Calculated properties

When the reaction Rh(CH3NC(CH3)NCH2)* → Rh* + CH3NC(CH3)NCH2* on Rh(111) is calculated with rev-vdW-DF2, the Rh-N separation at the saddle point for the dissociating bond is 2.91 Å, the imaginary frequency of the transition state (magnitude, rigid slab) is 63 cm^-1, the Bader charge on the adsorbate in the transition state (net) is -0.39 e and the change in forward activation energy on including zero-point energy is -0.01 eV.